DFT results

Q: What does PBEsol+SOC give for a (101) slab of tetragonal U2O2Te in No. 139 (film thickness 11.1 Å) (remark: doubtful)?
A: The work function is 2.45 eV.

Task: estimate the DFT-PBEsol result for a (110) slab of monoclinic SrCaAg in No. 12 (film thickness 16.1 Å).
Answer: work function 2.58 eV